DFT results

According to HSE06, hexagonal zirconium gold gallium nitride Zr4AuGaN2 (P-6m2) has a calculated bandgap energy of 0.0 eV.